Simulation summary

Within PET-MAD-S 1.6 (machine-learned potential), the (11-20) face of rhombohedral TiNbCN [R3m] (6.1 Å thin film) is found to have a surface energy of 3.10 J/m².

Within r2SCAN, the (100) face of tetragonal AgCoAl [I4mm] (4.3 Å thin film) is found to have a surface energy of 1.94 J/m².